Task: estimate the HSE06 result for the N$_\text{O}$-V$_\text{O}$ complex in rhombohedral perovskite LaAlO$_3$ (in its lowest form at each charge) (remark: rough, as the host's stress is far from linear; not checked against measurements).
Answer: lowest eigenvalue of the elastic dipole tensor in charge state +1, with the Fermi level at the VBM (positive for lattice expansion) -3.1 eV, middle eigenvalue of the elastic dipole tensor, charge state +1, E$_F$ at the valence band maximum (positive for lattice expansion) 3.6 eV and highest principal component of the elastic dipole tensor, P$_{max}$ (charge state +1, Fermi level at the valence band maximum, positive for expansion of the host) 5.0 eV